DFT results

compound, system, method, remark, result
reaction Al(CH3CH(CH2)CH3)3(g) + 1/2 [NiCl2]2(g) → Ni(s) + Al(CH3CH(CH2)CH3)Cl2(g) + 2 CH3C(CH2)CH3(g) + H2(g), -, r2SCAN+rVV10//rev-vdW-DF2, "this method missed its lab check, putting depositions too far uphill", electronic energy of reaction -1.24 eV; reaction free energy at 200 °C with each gas at 1 bar -3.19 eV; reaction free energy at 300 °C with each gas at 1 bar -3.54 eV; reaction free energy at 400 °C with each gas at 1 bar -3.89 eV
"chlorinated m-HfO2(-111) (2.3 terminal Cl/nm², 6.9 bridging Cl/nm²)", "MoOCl4 adsorbed, 1.31 nm² cell", transition-state theory on r2SCAN+rVV10, not checked against measurements; includes the strain of a crowded layer, Arrhenius desorption activation energy of the intact molecule at 250 °C 0.50 eV; log10 of the desorption prefactor of the molecularly adsorbed species in s⁻¹ at 250 °C 16.8; decadic logarithm of the molecular desorption rate constant in s⁻¹ at 150 °C 10.8; decadic logarithm of the molecular desorption rate constant in s⁻¹ at 250 °C 12.0; decadic logarithm of the molecular desorption rate constant in s⁻¹ at 350 °C 12.7
an isolated pair of neutral Mg and Sb atoms, "lowest electronic state found, head-on collision, by centre-of-mass energy", scalar-relativistic PBE0, not checked against measurements, internuclear separation at closest approach for E = 1 eV 2.121 Å; internuclear separation at closest approach for E = 3 eV 1.931 Å; internuclear separation at closest approach for E = 10 eV 1.639 Å; internuclear separation at closest approach for E = 30 eV 1.320 Å; internuclear separation at closest approach for E = 100 eV 1.013 Å; internuclear separation at closest approach for E = 300 eV 0.775 Å
amorphous oxide with a metal composition of In:Ga:Zn = 2:2:1, "O atom (bonded to 2 Ga and 1 Zn at 1.85 to 2.02 Å), defect-free, quenched sample 4", HSE06 on r2SCAN geometries, such values missed their lab check; a learned potential made the glass, oxygen-17 quadrupolar coupling C_Q 4.20 MHz
"β-Si3N4(0001) (NH2: 6.0 nm⁻², NH: 6.0 nm⁻²)", "etch step (*N)2(*NH)SiF + NH3(g) → (*N)2SiF(NH2)···*NH2 (NH3 adding across the Si-N back bond (to *NH)), 1.50 nm² cell", r2SCAN+rVV10, -, Si-N distance at the transition state (a bond that the reaction forms) 1.94 Å; N-H distance at the transition state (a bond that the reaction forms) 1.28 Å; nitrogen–hydrogen separation in the transition state for the bond that breaks 1.25 Å; lower limit on the imaginary-mode frequency ν_i at the saddle point 1163 cm-1
gas-phase reaction RhCp(CO)(CNMe) → RhCp(CNMe) + CO, CNMe: methyl isocyanide, a collision-limit estimate on r2SCAN-D4//PBE0-D3(BJ), not checked against measurements; a ground state's spin is unsure, log10 of an upper bound on the high-pressure rate constant in s⁻¹ at 200 °C -10.2; log10 of an upper bound on the high-pressure rate constant in s⁻¹ at 300 °C -5.2; log10 of an upper bound on the high-pressure rate constant in s⁻¹ at 400 °C -1.7
(O2)_i in a-InGaZnO4, "at a site beside a void where it rests at charge 0 as a triplet O2 molecule, with O bonded to no metal, and O bonded to no metal", HSE, "a learned potential made the glass; not checked against measurements, and a related check on crystals missed; one site in one model", (0/2-) thermodynamic transition level below the conduction band edge 0.60 eV; (0/-) thermodynamic transition level below the conduction band edge 1.06 eV; (-/2-) thermodynamic transition level below the conduction band edge 0.14 eV
appearance of H⁺ from gaseous PHBr under electron impact (co-products: PBr + 2 e⁻), -, ωB97M-V//ωB97X-D3(BJ), not checked against measurements, 0 K thermochemical limit for the reaction 16.54 eV
I in place of one Al atom in the top plane of the Al/Rh-terminated RhAl(110) surface, I relaxes off the site, rev-vdW-DF2, -, Δz of I from the topmost clean-surface atoms (positive outward) 1.19 Å; I offset from the lattice site 1.19 Å; distance between I and the closest Rh atom 2.88 Å; distance between I and the closest Al atom 3.25 Å; I Bader charge -0.14 e; maximum displacement of the host atoms 0.11 Å
isolated Ru adatom on a pseudomorphic Pd monolayer on Mo(110), -, transition-state theory on r2SCAN+rVV10, not checked against measurements; the added element's arrangement is assumed, jump rate per path along the easiest diffusion direction at 25 °C 70000 s⁻¹; jump rate per path along the easiest diffusion direction at 100 °C 2.4e+06 s⁻¹; jump rate per path along the easiest diffusion direction at 250 °C 1.3e+08 s⁻¹; jump rate per path along the easiest diffusion direction at 400 °C 1.2e+09 s⁻¹
amorphous oxide of In and Ga in the atomic ratio 3:1, "Ga atom (neighbours O at 1.81, 1.84 and 1.89 Å; nearest metal In at 2.95 Å; 1.78 Å from the defect) with the most spin in its sphere at an O vacancy (charge +1; the missing O was bonded to 3 In and 1 Ga; nearest metals Ga at 1.8 Å, In at 2.3 Å, In at 2.4 Å, In at 3.2 Å and In at 3.7 Å)", HSE06 on r2SCAN geometries, a learned potential made the glass; it may ionize in a larger cell; this form is never the stable one in HSE06, s-orbital spin population in the atom's PAW sphere 0.077 electrons; α minus β p-electron population in the atom's PAW sphere 0.079 electrons; d-orbital spin population in the atom's PAW sphere 0.011 electrons
Si-terminated Mo3Si(110) with subsurface interstitial F, "1.5 F atoms/nm², most stable site up to 2.15 Å deep", rev-vdW-DF2, -, maximum displacement of the host atoms 0.71 Å; lattice distortion energy of the host 2.36 eV